Computed values

crystal & symmetry & system & method & remark & surface energy γ [J/m2] \\
\hline
Co2Ni2GeSi3 & Fmm2 & (110) surface, 11.0 Å film & HISS & doubtful: it includes the strain energy of another functional's geometry & 1.11 \\
Mn3Pt2Ni5 & Pmmm & (110) surface, 8.4 Å film & DFT (PBEsol) & - & 2.06 \\
(0 1 0) La$_{7}$Bi$_{3}$N$_{2}$ surface & Cmmm & 12.7-Å-thick slab & HSE06 hybrid DFT & doubtful: it includes the strain energy of another functional's geometry & 0.22 \\
(0 0 1) Pd$_{4}$Ni surface & I4/mmm & 9.3-Å-thick slab & DFT (PBEsol) & - & 1.88 \\